Calculated properties

pristine tungsten (110) substrate, Mo atom (bonded to 8 C, and to 4 W of the surface) of intact adsorbed Mo(C6H6)2, adsorbed at a surface density of 0.88 × 10¹⁴ per cm²
functional: r2SCAN ΔSCF on r2SCAN+rVV10 geometries
remark: its lab check passed, but had no case like this; partly dissociated, with a bond stretched by over 18%; its calibration, in a metal, may not carry over; less sure for a transition metal in a compound
BE(Mo 3d5/2) relative to the Fermi edge with single-line experimental calibration: 227.79 eV